[RPBE ΔSCF on r2SCAN+rVV10 geometries] pristine copper (111) substrate, surface Cu atom (bonded to 9 Cu, and to Br and Hf of the adsorbate; 0.1 Å above the adsorbate-free surface's top heavy atom; one of 2 alike) beside intact adsorbed HfBr4, coverage = 1.14/nm2 (remark: its lab check passed, but had no case like this): Cu 2p3/2 binding energy (referenced to the Fermi level, calibrated to one measured line) = 932.62 eV, copper 2p3/2 core-electron binding energy shift (ΔCEBE) from the same level in the substrate = -0.19 eV